First-principles data

formula	space group	theory	result
Mg3PtAu	Fmmm	DFT (r2SCAN)	ħω_p 5.74 eV; vF,rms 8.19 ×10⁵ m/s; bulk resistivity × electron mean free path 13.1 ×10⁻¹⁶ Ω m²; smallest principal plasma frequency 5.47 eV; highest plasma frequency ωp in any direction 5.98 eV; ρ0λ along the best axis 12.2 ×10⁻¹⁶ Ω m²
HfZrMoPd	No. 216	DFT (r2SCAN)	ħω_p 3.69 eV; vF,rms 4.81 ×10⁵ m/s; bulk resistivity × electron mean free path 18.1 ×10⁻¹⁶ Ω m²
Hf3NiAu2Zn3	No. 189	DFT (r2SCAN)	ħω_p 3.37 eV; vF,rms 3.63 ×10⁵ m/s; bulk resistivity × electron mean free path 17.2 ×10⁻¹⁶ Ω m²; smallest principal plasma frequency 1.75 eV; highest plasma frequency ωp in any direction 5.29 eV; ρ0λ along the best axis 7.18 ×10⁻¹⁶ Ω m²
HfZrTiPd4As4	Pm	DFT (r2SCAN)	ħω_p 1.05 eV; vF,rms 2.38 ×10⁵ m/s; bulk resistivity × electron mean free path 117 ×10⁻¹⁶ Ω m²; smallest principal plasma frequency 0.81 eV; highest plasma frequency ωp in any direction 1.25 eV; ρ0λ along the best axis 89.1 ×10⁻¹⁶ Ω m²